Simulation summary

With DFT (r2SCAN), we obtain for a (110) slab of zinc-blende scandium nitride (film 8.6 angstroms in thickness) an ionization energy of 3.68 eV.
With HSE03, we obtain for the (100) surface of PbSn4Se5 (space group I4/mmm) (4.2 Å film) an ionization energy of 4.97 eV.